{"compound": "O(2×1)/W(110) (θ = 0.50 ML, threefold hollow)", "system": "reaction TiCl4 → TiCl3* + Cl* (dissociative adsorption), 1.13 nm² surface cell", "method": "r2SCAN+rVV10", "zero-point correction to E_ads before reaction [eV]": 0.01, "ZPE contribution to the overall reaction energy, from the separated reactants to the product [eV]": 0.03}
{"compound": "Si0.25Ge0.75(001)(2×1) with chemisorbed H on all spectator sites", "system": "band of the antisymmetric Si-B stretch of BH2 bonded to two Si (mixed with the motion of the slab's own bonds; one mode per cell) at the reacting site after the step B2H6(g) → BH3* + BH3(g) (at the two atoms of one dimer (bare Si and bare Si)), cell area 2.5 nm²", "method": "rev-vdW-DF2", "remark": "the product may have lower forms", "mean bond length ⟨r⟩ of the stretching bonds [Å]": 2.247}
{"compound": "amorphous HfO2 with 6.7 OH per nm²", "system": "surface Hf atom (bonded to 6 O, and to O of the adsorbate; 1.5 Å below the adsorbate-free surface's top heavy atom) beside intact adsorbed HCHO, coverage 0.84 per nm²", "method": "PBEsol ΔSCF on r2SCAN+rVV10 geometries", "remark": "its lab check passed, but had no case like this; one small patch, and a learned potential made the glass; its calibration, in a metal, may not carry over; at best metastable, as a reacted form is lower; a bond of the surface opens; less sure for a transition metal in a compound", "BE(Hf 4f7/2) relative to E_vac of the surface prior to adsorption (single-line experimental calibration) [eV]": 21.00}
{"compound": "monolayer of MoS2", "system": "one impact of a neutral 5 eV F atom, incident along the normal, aimed at a point 0.1 Å from the highest Mo atom, on a line that passes 1.77 Å from S at the top and 1.80 Å from S at the top, slab at 0 K", "method": "r2SCAN molecular dynamics", "remark": "one trajectory, not a mean", "kinetic energy of all atoms neither sputtered nor reflected at the end of the run (678 fs) [eV]": 2.29, "potential energy change at the end of the simulation (678 fs) [eV]": 1.22, "time-integrated power lost through damping to the surrounding solid at the end of the 678 fs trajectory [eV]": 1.40}
{"compound": "rock salt AlN with Ga on 4.17% of the cation sites and La on 4.17% of the cation sites", "system": "stress-free, one quasi-random Al44Ga2La2N48 cell", "method": "r2SCAN+rVV10", "effective CN of Al": 5.7, "average bond distance of Al to its bonded neighbors [Å]": 2.032, "effective CN of La": 6.0, "average bond distance of La to its bonded neighbors [Å]": 2.313, "effective CN of Ga": 6.0, "average bond distance of Ga to its bonded neighbors [Å]": 2.095}
{"compound": "γ-InSe (R3m) with Sn on 6.25% of the In sites (1.1×10²¹ cm⁻³)", "system": "bulk layered crystal, periodic array of neutral dopants, site beside 3 Se and 1 In (in its layer's upper half, along z), at the undoped r2SCAN+rVV10 lattice, site symmetry 3m, no spin-orbit coupling", "method": "TASK on r2SCAN+rVV10 geometries", "remark": "not checked against measurements; another form is close in energy, and other methods may prefer it; its carriers are neither clearly free nor bound", "doping-induced valence band edge shift (aligned at the host cores) [eV]": -0.043, "spectral weight PKm(k) of the valence band edge state [%]": 98, "percentage contribution of tin to the valence band maximum (VBM) [%]": 1.3, "VBM spin splitting (minority − majority) [eV]": 0.014}
{"compound": "SiH2I2* → SiHI2* + H* step on Si-terminated NiSi2(111) at a CH2CHCH2 precoverage of 5.2 nm⁻²", "system": "surface cell area 1.15 nm²", "method": "rev-vdW-DF2", "remark": "not checked against measurements; the surface itself rearranges; the layer rearranges into a higher form than its reference, and a lower one may exist; the layer has a lower arrangement that the search missed; the search may have missed a lower arrangement of the layer", "ΔrE for separately adsorbed species [eV]": 0.14}
{"compound": "α-Al2O3", "space_group": "R-3c", "system": "interstitial Fe atom (Fe_i), within the relaxation time approximation at 300 K, 1 × 10^20 defects per cm^3, each with charge +1 and 3 unpaired electrons, no scattering by free carriers", "method": "PBEsol (partly with r2SCAN force constants) + T-matrix and Boltzmann transport", "remark": "the same calculation in r2SCAN missed its lab check on dopants that give free carriers; the defect's scattering is probably a little low; leaves out scattering by the defect's spin or reorientation; sensitive to a small gap between the defect's levels", "frequency below which phonons carry 50% of the heat [THz]": 4.0, "mean free path below which phonons carry 50% of the heat [nm]": 44}
{"compound": "Si(100)-(2×1), with one OH and one H on each dimer, and every OH on the same side of the row", "system": "C atom (in COS; bonded to O and S, and to Si of the surface) of reacted COS (inserted into a surface Si-Si bond), coverage 0.85 per nm²", "method": "r2SCAN ΔSCF on r2SCAN+rVV10 geometries", "remark": "not checked against measurements; the surface is metastable, as it has a lower form; other products may be lower", "initial-state contribution to the C 1s core-level shift relative to C bonded to O and S in gaseous COS [eV]": -1.08}
{"compound": "LaLuO3 in its perovskite form", "system": "epitaxial (110) film, in-plane biaxial strain of +2%, orthorhombic Pnma, pseudocubic cell with a ≤ b", "method": "PBEsol on r2SCAN+rVV10 geometries", "remark": "not checked against measurements", "avg. La Born effective charge (BEC, aa component) [e]": 4.30, "average Born effective charge of La along the b axis [e]": 4.30, "average Born effective charge of La along the c axis [e]": 3.77, "avg. Lu Born effective charge (BEC, aa component) [e]": 3.84, "average Born effective charge of Lu along the b axis [e]": 3.84, "average Born effective charge of Lu along the c axis [e]": 3.80}
{"compound": "gas-phase dissociative electron attachment e⁻ + CuF(hfac) → Cu(hfac)⁻ + F", "system": "hfac: hexafluoroacetylacetonato", "method": "B2GP-PLYP-D3(BJ)//ωB97X-D3(BJ)", "remark": "not checked against measurements", "thermodynamic threshold energy at 0 K [eV]": 1.63}
{"compound": "cation-codoped polar orthorhombic HfO2 containing Y (3.12% of cation sites) and P (3.12% of cation sites)", "system": "σ = 0, one Hf30YPO64 SQS supercell, coherent polarization reversal with polar/spacer layer exchange", "method": "r2SCAN+rVV10", "average anion displacement relative to the cations [Å]": 0.477, "effective anion charge averaged over the switching path [e]": -1.92}
{"compound": "protolytic elimination of HF from Nb(OH)2F3 + H2O to form Nb(OH)3F2 in the gas phase", "method": "ωB97X-D3(BJ)", "length of the new niobium–oxygen bond in the first reaction product [Å]": 1.89, "BO_Mayer(Nb–O) of the new bond in product 1": 1.04, "first product's Hirshfeld charge on niobium [e]": 1.06, "d(H–F) of the new bond in the second product [Å]": 0.93, "Mayer bond order (MBO) of the newly formed H–F bond in the second product": 0.97}
{"compound": "OH-terminated α-cristobalite SiO2(101) with 4.9 single Si-OH groups per nm²", "system": "band of the antisymmetric N-C stretch of CH3 bonded to N (mixed with the rock of CH3 bonded to N; the higher in wavenumber of 2 such; one mode per cell) at the reacting site after the step O-HfCl3* + Me2NNH2 → O-HfCl2(NHNMe2)* + HCl (earlier: HfCl4 binds at O-H and loses Cl as HCl), cell area 1.6 nm²", "method": "rev-vdW-DF2", "remark": "such values missed their lab check in r2SCAN+rVV10; the product may have lower forms", "harmonic wavenumber [cm⁻¹]": 1182}
{"compound": "Mo substituting for Rh at the coincidence interface of RhAl(110) with O-terminated α-quartz SiO2(0001)", "system": "substituting on the most compressed Rh site, one solute atom per 1.25 nm², matched at 10:6 surface cells, rotated by 0°, SiO2 strained by 0.9% and -1.1%", "method": "DFT-r2SCAN", "remark": "not checked against measurements; an idealized interface, with no sites tried inside the SiO2; the partner has distorted", "segregation energy relative to a substitutional site in bulk RhAl (negative = favorable segregation) [eV]": 0.41}
{"compound": "non-crystalline In–Ga–Zn oxide with [In]:[Ga]:[Zn] = 4:1:1", "system": "O atom (bonded to 2 In, 1 Ga and 1 Zn; 3.49 Å from the defect) at an O vacancy holding one H (charge -1; as H on metal; the missing O was bonded to 2 In, 1 Ga and 1 Zn; nearest metals In at 1.7 Å, Ga at 1.8 Å, Zn at 2.3 Å, In at 2.5 Å and Zn at 3.8 Å)", "method": "HSE06 on r2SCAN geometries", "remark": "such values missed their lab check; a learned potential made the glass; metals trap two of the electrons, and in HSE06 such forms are almost never as stable as charge +1", "NQCC C_Q for ¹⁷O [MHz]": 2.13}